DFT results

rev-vdW-DF2 predicts that Pt_2 on unpassivated Ge(100) p(2×2) (buckled-dimer reconstruction) (lowest form found, including any reaction with the surface) (remark: the same calculation in r2SCAN+rVV10 missed its lab check; an atom lies within the surface; may include a change of the surface itself; it reacts with the surface, and a lower structure may well be missing) has an energy gain per atom on clustering of isolated adatoms (positive if clustering is favourable) of 0.69 eV.
r2SCAN+rVV10 gives Ir_5/α-MoO3(010) (clean surface) (lowest form found, unreacted with the surface) (remark: this method missed its lab check) an energy gain per atom on clustering of isolated adatoms (positive if clustering is favourable) of 0.74 eV, a formation energy per atom relative to the bulk metal of 2.54 eV, a cohesive energy per atom of the adsorbed cluster, including its bonding to the surface, vs. free atoms (positive = bound) of 5.04 eV and an E_3 + E_2 − EN (adsorbed clusters, N the total number of atoms) of 1.81 eV.
PBEsol gives graphene-supported Mg_6 cluster (lowest form found, unreacted with the surface) (remark: the same calculation in r2SCAN+rVV10 missed its lab check; a larger cell may hold a lower, longer shape) an energy gain per atom on clustering of isolated adatoms (positive if clustering is favourable) of 0.52 eV, a detachment energy of one atom to an isolated adatom of 0.62 eV, a formation energy per atom relative to the bulk metal of 1.14 eV, a cohesive energy per atom of the adsorbed cluster, including its bonding to the surface, vs. free atoms (positive = bound) of 0.58 eV, an E_4 + E_2 − EN (adsorbed clusters, N the total number of atoms) of 1.20 eV and an E_3 + E_3 − EN (adsorbed clusters, N the total number of atoms) of 1.78 eV.
HSE06+D3(BJ)//r2SCAN+rVV10 predicts that 2-atom Zn cluster on H-passivated Si(111) with one H per surface Si atom (lowest form found, unreacted with the surface) (remark: the same calculation in r2SCAN+rVV10 missed its lab check) has an energy gain per atom on clustering of isolated adatoms (positive if clustering is favourable) of 0.06 eV, a detachment energy of one atom to an isolated adatom of 0.12 eV and a cohesive energy per atom of the adsorbed cluster, including its bonding to the surface, vs. free atoms (positive = bound) of 0.31 eV.
r2SCAN+rVV10 gives a 5-atom Rh cluster on α-cristobalite SiO2(101) with 4.9 Cl per nm² (lowest form found, unreacted with the surface) (remark: this method missed its lab check; may include a change of the surface itself; rests on an intact structure that is metastable against reacting with the surface) an energy gain per atom on clustering of isolated adatoms (positive if clustering is favourable) of 1.59 eV, a detachment energy of one atom to an isolated adatom of 2.44 eV, a formation energy per atom relative to the bulk metal of 2.75 eV, a cohesive energy per atom of the adsorbed cluster, including its bonding to the surface, vs. free atoms (positive = bound) of 3.04 eV and an E_3 + E_2 − EN (adsorbed clusters, N the total number of atoms) of 4.44 eV.
PBEsol gives 6-atom Mo cluster on the TiN(111) surface terminated with a monolayer of F substituting for the next N layer (lowest form found, unreacted with the surface) (remark: the same calculation in r2SCAN+rVV10 missed its lab check; rests on an intact structure that is metastable against reacting with the surface; an idealized termination) an energy gain per atom on clustering of isolated adatoms (positive if clustering is favourable) of 3.93 eV, a formation energy per atom relative to the bulk metal of 3.13 eV, a cohesive energy per atom of the adsorbed cluster, including its bonding to the surface, vs. free atoms (positive = bound) of 3.99 eV and an E_3 + E_3 − EN (adsorbed clusters, N the total number of atoms) of 6.90 eV.
RPBE gives 5-atom In cluster on the Ru(0001) surface (lowest form found, unreacted with the surface) (remark: the same calculation in r2SCAN+rVV10 missed its lab check; a larger cell may hold a lower, longer shape) an energy gain per atom on clustering of isolated adatoms (positive if clustering is favourable) of 0.04 eV, a detachment energy of one atom to an isolated adatom of 0.07 eV, a cohesive energy per atom of the adsorbed cluster, including its bonding to the surface, vs. free atoms (positive = bound) of 2.74 eV and an E_3 + E_2 − EN (adsorbed clusters, N the total number of atoms) of 0.07 eV.
rev-vdW-DF2 predicts that a 3-atom Co cluster on chlorinated monoclinic HfO2(-111), with 2.3 terminal Cl and 6.9 bridging Cl per nm² (lowest form found, including any reaction with the surface) (remark: the same calculation in r2SCAN+rVV10 missed its lab check; it reacts with the surface, and a lower structure may well be missing) has an energy gain per atom on clustering of isolated adatoms (positive if clustering is favourable) of 0.96 eV, a formation energy per atom relative to the bulk metal of 1.89 eV and a cohesive energy per atom of the adsorbed cluster, including its bonding to the surface, vs. free atoms (positive = bound) of 3.28 eV.
HSE06+D3(BJ)//r2SCAN+rVV10 predicts that Sn_4/α-Al2O3(0001) (clean surface) (lowest form found, unreacted with the surface) (remark: the same calculation in r2SCAN+rVV10 missed its lab check; the flat form isn't level) has an energy gain per atom on clustering of isolated adatoms (positive if clustering is favourable) of 1.14 eV, a cohesive energy per atom of the adsorbed cluster, including its bonding to the surface, vs. free atoms (positive = bound) of 3.06 eV and an E_2 + E_2 − EN (adsorbed clusters, N the total number of atoms) of 2.31 eV.
r2SCAN+rVV10 predicts that 3-atom W cluster on the Cu(111) surface (lowest form found, unreacted with the surface) (remark: this method missed its lab check) has an energy gain per atom on clustering of isolated adatoms (positive if clustering is favourable) of 2.24 eV, a detachment energy of one atom to an isolated adatom of 3.77 eV, a formation energy per atom relative to the bulk metal of 2.97 eV and a cohesive energy per atom of the adsorbed cluster, including its bonding to the surface, vs. free atoms (positive = bound) of 5.38 eV.
rev-vdW-DF2 predicts that monolayer WSe2 with an adsorbed Ni_4 cluster (lowest form found, unreacted with the surface) (remark: the same calculation in r2SCAN+rVV10 missed its lab check; rests on an intact structure that is metastable against reacting with the surface) has an energy gain per atom on clustering of isolated adatoms (positive if clustering is favourable) of 0.16 eV, a detachment energy of one atom to an isolated adatom of 0.28 eV, a formation energy per atom relative to the bulk metal of 1.93 eV and an E_2 + E_2 − EN (adsorbed clusters, N the total number of atoms) of 0.63 eV.
PBEsol predicts that a cluster of 3 Cu atoms on the clean Ta termination of θ-TaN(0001) (lowest form found, unreacted with the surface) (remark: the same calculation in r2SCAN+rVV10 missed its lab check) has an energy gain per atom on clustering of isolated adatoms (positive if clustering is favourable) of 0.16 eV, a detachment energy of one atom to an isolated adatom of 0.34 eV, a formation energy per atom relative to the bulk metal of -0.17 eV and a cohesive energy per atom of the adsorbed cluster, including its bonding to the surface, vs. free atoms (positive = bound) of 4.25 eV.
RPBE predicts that a 3-atom Ag cluster on Ag(111) (lowest form found, unreacted with the surface) (remark: the same calculation in r2SCAN+rVV10 missed its lab check) has an energy gain per atom on clustering of isolated adatoms (positive if clustering is favourable) of 0.07 eV, a detachment energy of one atom to an isolated adatom of 0.16 eV, a formation energy per atom relative to the bulk metal of 0.40 eV and a cohesive energy per atom of the adsorbed cluster, including its bonding to the surface, vs. free atoms (positive = bound) of 1.61 eV.
PBEsol predicts that Ag_5 on clean InP(110) (lowest form found, unreacted with the surface) (remark: the same calculation in r2SCAN+rVV10 missed its lab check; may include a change of the surface itself; rests on an intact structure that is metastable against reacting with the surface; the flat form isn't level) has an energy gain per atom on clustering of isolated adatoms (positive if clustering is favourable) of 0.46 eV, a formation energy per atom relative to the bulk metal of 0.68 eV, a cohesive energy per atom of the adsorbed cluster, including its bonding to the surface, vs. free atoms (positive = bound) of 2.41 eV and an E_3 + E_2 − EN (adsorbed clusters, N the total number of atoms) of 0.01 eV.
PBEsol gives a 2-atom rhodium cluster supported on β-Si3N4(10-10) bearing 4.5 NH2 and 4.5 NH per square nanometre (lowest form found, unreacted with the surface) (remark: the same calculation in r2SCAN+rVV10 missed its lab check; an atom lies within the surface; may include a change of the surface itself) an energy gain per atom on clustering of isolated adatoms (positive if clustering is favourable) of 0.38 eV and a detachment energy of one atom to an isolated adatom of 0.75 eV.
r2SCAN+rVV10 predicts that 6-atom Co cluster on the Ir(111) surface (lowest form found, unreacted with the surface) (remark: this method missed its lab check; a larger cell may hold a lower, longer shape) has an energy gain per atom on clustering of isolated adatoms (positive if clustering is favourable) of 0.37 eV, a detachment energy of one atom to an isolated adatom of 0.61 eV, a cohesive energy per atom of the adsorbed cluster, including its bonding to the surface, vs. free atoms (positive = bound) of 4.45 eV, an E_4 + E_2 − EN (adsorbed clusters, N the total number of atoms) of 1.11 eV and an E_3 + E_3 − EN (adsorbed clusters, N the total number of atoms) of 0.85 eV.
PBEsol predicts that Ag_3 on clean GaN(10-10) (lowest form found, unreacted with the surface) (remark: the same calculation in r2SCAN+rVV10 missed its lab check) has an energy gain per atom on clustering of isolated adatoms (positive if clustering is favourable) of 0.64 eV, a detachment energy of one atom to an isolated adatom of 0.74 eV, a formation energy per atom relative to the bulk metal of 0.90 eV and a cohesive energy per atom of the adsorbed cluster, including its bonding to the surface, vs. free atoms (positive = bound) of 2.19 eV.
r2SCAN+rVV10 gives a 5-atom Mo cluster on monolayer MoS2 (lowest form found, unreacted with the surface) (remark: this method missed its lab check; rests on an intact structure that is metastable against reacting with the surface) an energy gain per atom on clustering of isolated adatoms (positive if clustering is favourable) of 2.04 eV, a detachment energy of one atom to an isolated adatom of 2.93 eV, a formation energy per atom relative to the bulk metal of 2.79 eV, a cohesive energy per atom of the adsorbed cluster, including its bonding to the surface, vs. free atoms (positive = bound) of 3.19 eV and an E_3 + E_2 − EN (adsorbed clusters, N the total number of atoms) of 4.17 eV.
RPBE predicts that a 3-atom Ni cluster on W(110) (lowest form found, unreacted with the surface) (remark: the same calculation in r2SCAN+rVV10 missed its lab check) has an energy gain per atom on clustering of isolated adatoms (positive if clustering is favourable) of 0.13 eV, a detachment energy of one atom to an isolated adatom of 0.23 eV, a formation energy per atom relative to the bulk metal of -0.31 eV and a cohesive energy per atom of the adsorbed cluster, including its bonding to the surface, vs. free atoms (positive = bound) of 4.44 eV.
RPBE predicts that a 3-atom Ru cluster on bare W-terminated WC(0001) (lowest form found, unreacted with the surface) (remark: the same calculation in r2SCAN+rVV10 missed its lab check) has an energy gain per atom on clustering of isolated adatoms (positive if clustering is favourable) of 0.14 eV, a detachment energy of one atom to an isolated adatom of 0.28 eV, a formation energy per atom relative to the bulk metal of 0.29 eV and a cohesive energy per atom of the adsorbed cluster, including its bonding to the surface, vs. free atoms (positive = bound) of 5.68 eV.
r2SCAN+rVV10 gives Au_5 supported on single-layer h-BN (lowest form found, unreacted with the surface) (remark: this method missed its lab check) an energy gain per atom on clustering of isolated adatoms (positive if clustering is favourable) of 1.56 eV, a detachment energy of one atom to an isolated adatom of 1.67 eV, a formation energy per atom relative to the bulk metal of 1.72 eV, a cohesive energy per atom of the adsorbed cluster, including its bonding to the surface, vs. free atoms (positive = bound) of 2.10 eV and an E_3 + E_2 − EN (adsorbed clusters, N the total number of atoms) of 1.65 eV.
PBEsol gives a 5-atom Al cluster on Pt(111) (lowest form found, unreacted with the surface) (remark: the same calculation in r2SCAN+rVV10 missed its lab check) an energy gain per atom on clustering of isolated adatoms (positive if clustering is favourable) of -0.11 eV, a formation energy per atom relative to the bulk metal of -1.26 eV, a cohesive energy per atom of the adsorbed cluster, including its bonding to the surface, vs. free atoms (positive = bound) of 5.07 eV and an E_3 + E_2 − EN (adsorbed clusters, N the total number of atoms) of -0.27 eV.
r2SCAN+rVV10 predicts that Pt_2 on clean GaAs(110) (lowest form found, including any reaction with the surface) (remark: this method missed its lab check; an atom lies within the surface; it reacts with the surface, and a lower structure may well be missing) has an energy gain per atom on clustering of isolated adatoms (positive if clustering is favourable) of 0.17 eV, a formation energy per atom relative to the bulk metal of 0.87 eV and a cohesive energy per atom of the adsorbed cluster, including its bonding to the surface, vs. free atoms (positive = bound) of 5.24 eV.
r2SCAN+rVV10 predicts that a 3-atom Mo cluster on Mo(110), with half a layer of O in threefold hollows (2×1) (lowest form found, including any reaction with the surface) (remark: this method missed its lab check; it reacts with the surface, and a lower structure may well be missing) has an energy gain per atom on clustering of isolated adatoms (positive if clustering is favourable) of 1.27 eV, a formation energy per atom relative to the bulk metal of 1.03 eV and a cohesive energy per atom of the adsorbed cluster, including its bonding to the surface, vs. free atoms (positive = bound) of 4.96 eV.